Simulation summary

When Na2NiTiO4 (P2/c) is calculated with hybrid DFT (HSE06), the IR intensity of the strongest mode (HSE06) is 865 km/mol per formula unit, the volume-normalised total infrared band strength at the HSE06 level is 71.34 km/mol per Å³, the HSE06 intensity of the strongest IR band as a share of the total IR intensity is 15 % and the HSE06 maximum zone-center phonon frequency without the non-analytical term correction is 669 cm⁻¹.